Computed values

adsorption of CO on fluorinated wurtzite ZnO(0001) carrying 5.6 bridging F per square nanometre, associative (non-dissociative) adsorption at 0.92 nm⁻² by r2SCAN+rVV10 (remark: the slab has an unscreened polarization field) → shortest bond from adsorbate C to surface Zn 2.12 Å, largest change in C-O bond length on adsorption -0.004 Å